Calculated properties

We ran HISS on NpAlGa (P6/mmm) (P6/mmm order with 40% unlike pairs) (remark: doubtful: it includes the strain energy of another functional's geometry) and found that its configurational energy relative to the ordered P6/mmm structure containing 20% unlike pairs is 39.02 meV/atom.